* surface obtained by adding 8.4 O atoms per nm² to the bare (100) face of TiN, recoil ejection of Ti from the surface, one trajectory following a 19.31 eV push of Ti directly away from the surface along its normal, 1 Ti-N and 4 Ti-O bonds holding it, 0.25 Å beneath the uppermost atom, 0.71 nm² cell at 0 K: r²SCAN molecular dynamics greatest force pulling the Ti back 8.30 eV/Å, rise of the Ti at the greatest force 1.43 Å, angle of its flight from the normal (as the Ti comes clear) 7 degrees, kinetic energy of its lateral motion (as the Ti comes clear) 0.02 eV, kinetic energy of the slab (as the Ti comes clear) 2.03 eV, largest displacement in the slab (as the Ti comes clear) 1.10 Å